First-principles data

HSE run on Cd3SbBrCl2 (space group Pm) finished: mean nearest-neighbour (NN) distance of bromine for a coordination number of 2 = 2.638 Å, mean nearest-neighbour (NN) distance of chlorine for a coordination number of 2 = 2.697 Å
r²SCAN+D3(BJ) run on ordered HfSe2I1.5Br0.5 (space group P1) finished: mean nearest-neighbour (NN) distance of bromine for a coordination number of 2 = 2.783 Å
HSE run on RbMgAsBr3Cl3 (space group P1) finished: mean nearest-neighbour (NN) distance of bromine for a coordination number of 2 = 2.665 Å
r²SCAN run on Cs2NaInBr3Cl3 (space group Fmm2) finished: mean nearest-neighbour (NN) distance of bromine for a coordination number of 2 = 2.797 Å